First-principles data

HfCrN₂ (space group P4/mmm, #123)
functional: r²SCAN
density of states N(E) averaged over approximately E_F ± 0.2 eV: 0.304 states/eV per atom
mean magnitude of the group velocity on the Fermi surface: 6.400 10⁵ m/s
spin polarisation of the electronic states near the Fermi level: 32.57 %
maximum local spin moment: 3.006 μB

ordered W₀.₅Mo₀.₅Se₃, freestanding sheet
functional: PBE
density of states N(E) averaged over approximately E_F ± 0.2 eV: 0.416 states/eV per atom